Crystal, Space group, Theory, Remark, B/G ratio, Speed of longitudinal sound waves [km/s], Shear wave velocity [km/s], Mean acoustic wave velocity [km/s], Debye temperature [K], Theoretical minimum κL [W/(m·K)]
AlB6Mg2, Pbam, r²SCAN, "metallic, and in good metals electrons carry most of the heat", 1.29, 11.1, 6.85, 7.56, 1069, 3.1